First-principles data

| compound | space group | case | method | remark | a_iso(¹⁷O) [MHz] | electron–nuclear dipolar coupling constant T for ¹⁷O (A∥ = A_iso + 2T) [MHz] |
|---|---|---|---|---|---|---|
| monoclinic HfO2 | P21/c | Ta on Hf's site next to Y on Hf's site, charge +1, spin 1/2, about C1 symmetry, nucleus: O with 2 Hf at 2.14 to 2.15 Å and 1 Y at 2.37 Å, with the most spin | r2SCAN on HSE06 geometries | in a test radical the isotropic part was over 25% off the all-electron value | -77.0 | -97.7 |